Calculated properties

[DFT (LDA)] AgCuAl [Imm2], (100) surface, 6.0 Å film (remark: doubtful: it includes the strain energy of another functional's geometry): specific surface energy = 1.57 J m⁻²